Simulation summary

We ran r2SCAN+rVV10 on rev-vdW-DF2 geometries on an ordered monolayer of the carboxylic acid C19H38O2 (R-COOH → RCOO* + H*, R = octadecyl, H* on a surface anion) on unfunctionalized AlN(10-10) (2-molecule cell, 2.59 molecules/nm²) (remark: this kind of calculation missed its lab check; such changes were mostly too negative) and found that its change in work function on coating (the step in the vacuum level, with no band bending) is -1.44 eV.
When an ordered monolayer of the carboxylic acid C13H23F3O2 (R-COOH → RCOO* + H*, R = 12,12,12-trifluorododecyl, H* on a surface anion) on bare rutile SnO2(110) (2.33 molecules per nm², 1 per cell) is calculated with BEEF-vdW on rev-vdW-DF2 geometries (remark: this kind of calculation missed its lab check; sensitive to the slab's thickness; such changes were mostly too negative), the change in work function on coating (the step in the vacuum level, with no band bending) is -1.00 eV.
We ran optB88-vdW on rev-vdW-DF2 geometries on an ordered monolayer of the phosphonic acid C11H23O3P (R-PO(OH)2 → RPO3H* + ½ H2, R = undec-10-enyl) on clean Au(111) (2-molecule cell, 3.92 molecules/nm²) (remark: this kind of calculation missed its lab check; such changes were mostly too negative; noisy by about 0.05 eV; without the herringbone reconstruction) and found that its change in work function on coating is -0.59 eV.
When an ordered monolayer of the phosphonic acid C6H7O3P (R-PO(OH)2 → RPO3H* + H*, R = phenyl, H* on a surface anion) on bare wurtzite ZnO(10-10) (2-molecule cell, 2.39 molecules/nm²) is calculated with BEEF-vdW on rev-vdW-DF2 geometries (remark: this kind of calculation missed its lab check; such changes were mostly too negative; protons moved, so the layer isn't quite the equation's product), the change in work function on coating (the step in the vacuum level, with no band bending) is -0.05 eV.
We ran optB88-vdW on rev-vdW-DF2 geometries on an ordered monolayer of the carboxylic acid C7H6O2 (R-COOH → RCOO* + ½ H2, R = phenyl) on bare Al(111) (4.84 molecules per nm², 2 per cell) (remark: this kind of calculation missed its lab check; such changes were mostly too negative; noisy by about 0.05 eV; a thicker slab binds a little more weakly) and found that its change in work function on coating is -1.61 eV.
We ran BEEF-vdW on rev-vdW-DF2 geometries on an ordered monolayer of the carboxylic acid C13H26O2 (R-COOH → RCOO* + H*, R = dodecyl, H* on a surface anion) on pristine (010) surface of β-Ga₂O₃ (3-molecule cell, 4.37 molecules/nm²) (remark: this kind of calculation missed its lab check; such changes were mostly too negative) and found that its change in work function on coating (the step in the vacuum level, with no band bending) is -1.64 eV.
When an ordered monolayer of the alcohol C10H5F17O (R-OH → RO* + ½ H2, R = 1H,1H,2H,2H-perfluorodecyl) on clean Mo(110) (1-molecule cell, 2.86 molecules/nm²) is calculated with rev-vdW-DF2 (remark: this kind of calculation missed its lab check; such changes were mostly too negative), the change in work function on coating is -0.68 eV.
When an ordered monolayer of the thiol C11H25NS (R-SH → RS* + H*, R = 11-aminoundecyl, H* on a surface anion) on HfO₂(001) (monoclinic, clean surface) (2-molecule cell, 2.53 molecules/nm²) is calculated with optB88-vdW on rev-vdW-DF2 geometries (remark: this kind of calculation missed its lab check; such changes were mostly too negative; the surface may rebuild to a lower form), the change in work function on coating (the step in the vacuum level, with no band bending) is -0.72 eV.
We ran optB88-vdW on rev-vdW-DF2 geometries on an ordered monolayer of the carboxylic acid C7HF5O2 (R-COOH → RCOO* + ½ H2, R = pentafluorophenyl) on bare Co(0001) (2.72 molecules per nm², 1 per cell) (remark: this kind of calculation missed its lab check; such changes were mostly too negative; noisy by about 0.05 eV) and found that its change in work function on coating is 0.05 eV.
When an ordered monolayer of the phosphonic acid C11H25O3P (R-PO(OH)2 → RPO3H* + ½ H2, R = undecyl) on clean Ta(110) (2-molecule cell, 3.72 molecules/nm²) is calculated with BEEF-vdW on rev-vdW-DF2 geometries (remark: this kind of calculation missed its lab check; such changes were mostly too negative), the change in work function on coating is -2.30 eV.
When an ordered monolayer of the carboxylic acid C12H24O3 (R-COOH → RCOO* + H*, R = 11-hydroxyundecyl, H* on a surface anion) on bare rutile TiO₂(110) (2-molecule cell, 5.23 molecules/nm²) is calculated with r2SCAN+rVV10 on rev-vdW-DF2 geometries (remark: this kind of calculation missed its lab check; sensitive to the slab's thickness; such changes were mostly too negative; not every molecule is bonded to the surface; protons moved, so the layer isn't quite the equation's product), the change in work function on coating (the step in the vacuum level, with no band bending) is -2.56 eV.
When an ordered monolayer of the alcohol C4H10O (R-OH → RO* + ½ H2, R = butyl) on clean Rh(111) (1-molecule cell, 5.36 molecules/nm²) is calculated with optB88-vdW on rev-vdW-DF2 geometries (remark: this kind of calculation missed its lab check; such changes were mostly too negative; noisy by about 0.05 eV), the change in work function on coating is -1.60 eV.
When an ordered monolayer of the carboxylic acid C5H10O2 (R-COOH → RCOO* + H*, R = butyl, H* on a surface anion) on bare (1-102) surface of α-Al₂O₃ (2-molecule cell, 2.74 molecules/nm²) is calculated with optB88-vdW on rev-vdW-DF2 geometries (remark: this kind of calculation missed its lab check; such changes were mostly too negative), the change in work function on coating (the step in the vacuum level, with no band bending) is -1.05 eV.
We ran rev-vdW-DF2 on an ordered monolayer of the phosphonic acid C6H7O3P (R-PO(OH)2 → RPO3H* + ½ H2, R = phenyl) on bare Cu(110) (3.19 molecules per nm², 2 per cell) (remark: this kind of calculation missed its lab check; such changes were mostly too negative; a thicker slab binds a little more weakly) and found that its change in work function on coating is -1.20 eV.
We ran rev-vdW-DF2 on an ordered monolayer of the phosphonic acid C6H7O3P (R-PO(OH)2 → RPO3H* + ½ H2, R = phenyl) on clean Pd(111) (2-molecule cell, 4.36 molecules/nm²) (remark: this kind of calculation missed its lab check; r2SCAN+rVV10's magnetism here may be an artefact; such changes were mostly too negative; without spin, though the layer may be magnetic) and found that its change in work function on coating is -1.82 eV.
We ran optB88-vdW on rev-vdW-DF2 geometries on an ordered monolayer of the thiol C18H38S (R-SH → RS* + ½ H2, R = octadecyl) on bare ZrN(100) (4.77 molecules per nm², 1 per cell) (remark: this kind of calculation missed its lab check; such changes were mostly too negative; noisy by about 0.05 eV) and found that its change in work function on coating is 0.94 eV.
When an ordered monolayer of the thiol C7H8S (R-SH → RS* + H*, R = benzyl, H* on a surface anion) on unfunctionalized GaN(10-10) (1-molecule cell, 3.04 molecules/nm²) is calculated with rev-vdW-DF2 (remark: this kind of calculation missed its lab check; such changes were mostly too negative), the change in work function on coating (the step in the vacuum level, with no band bending) is -1.13 eV.
We ran BEEF-vdW on rev-vdW-DF2 geometries on an ordered monolayer of the phosphonic acid C8H19O3P (R-PO(OH)2 → RPO3H* + ½ H2, R = octyl) on bare Ti(0001) (3.37 molecules per nm², 1 per cell) (remark: this kind of calculation missed its lab check; r2SCAN+rVV10's magnetism here may be an artefact; such changes were mostly too negative; a packing that reacted further is lower, so the layer may not last; without spin, though the layer may be magnetic) and found that its change in work function on coating is -1.79 eV.
When an ordered monolayer of the sulfonic acid C4H10O3S (R-SO3H → RSO3* + H*, R = butyl, H* on a surface anion) on bare tetragonal SrTiO3(001), TiO2-ended (3.3 molecules per nm², 1 per cell) is calculated with optB88-vdW on rev-vdW-DF2 geometries (remark: this kind of calculation missed its lab check; such changes were mostly too negative), the change in work function on coating (the step in the vacuum level, with no band bending) is 0.58 eV.
When an ordered monolayer of the thiol C18H38S (R-SH → RS* + H*, R = octadecyl, H* on a surface anion) on bare monoclinic ZrO2(001) (3.73 molecules per nm², 1 per cell) is calculated with rev-vdW-DF2 (remark: this kind of calculation missed its lab check; such changes were mostly too negative; the surface may rebuild to a lower form), the change in work function on coating (the step in the vacuum level, with no band bending) is -1.08 eV.
When an ordered monolayer of the amine C6H7N (R-NH2 → RNH2*, R = phenyl) on bare Pt(111) (3.75 molecules per nm², 1 per cell) is calculated with optB88-vdW on rev-vdW-DF2 geometries (remark: this kind of calculation missed its lab check; such changes were mostly too negative; noisy by about 0.05 eV), the change in work function on coating is -2.66 eV.
When an ordered monolayer of the alkyne C14H26 (C-H* + R-C≡CH → C-CH=CHR*, R = dodecyl) on diamond(111) fully terminated by H, one H per top-layer C atom (1-molecule cell, 3.65 molecules/nm²) is calculated with optB88-vdW on rev-vdW-DF2 geometries (remark: this kind of calculation missed its lab check; such changes were mostly too negative), the change in work function on coating (the step in the vacuum level, with no band bending) is -0.45 eV.
When an ordered monolayer of the phosphonic acid C7H9O3P (R-PO(OH)2 → RPO3H* + ½ H2, R = benzyl) on bare NiAl(110) (3.46 molecules per nm², 2 per cell) is calculated with BEEF-vdW on rev-vdW-DF2 geometries (remark: this kind of calculation missed its lab check; such changes were mostly too negative), the change in work function on coating is -1.40 eV.
We ran optB88-vdW on rev-vdW-DF2 geometries on an ordered monolayer of the carboxylic acid C3H6O2 (R-COOH → RCOO* + ½ H2, R = ethyl) on clean W(110) (1-molecule cell, 3.54 molecules/nm²) (remark: this kind of calculation missed its lab check; such changes were mostly too negative; noisy by about 0.05 eV; a carboxylate has bent over, and binds through its carbon too) and found that its change in work function on coating is -1.04 eV.
When an ordered monolayer of the phosphonic acid C2H7O3P (R-PO(OH)2 → RPO3H* + ½ H2, R = ethyl) on bare Ir(111) (5.24 molecules per nm², 1 per cell) is calculated with r2SCAN+rVV10 on rev-vdW-DF2 geometries (remark: this kind of calculation missed its lab check; such changes were mostly too negative), the change in work function on coating is -2.79 eV.
When an ordered monolayer of the sulfonic acid C12H26O3S (R-SO3H → RSO3* + H*, R = dodecyl, H* on a surface anion) on bare rutile GeO₂(110) (2-molecule cell, 3.74 molecules/nm²) is calculated with r2SCAN+rVV10 on rev-vdW-DF2 geometries (remark: this kind of calculation missed its lab check; sensitive to the slab's thickness; such changes were mostly too negative), the change in work function on coating (the step in the vacuum level, with no band bending) is -2.01 eV.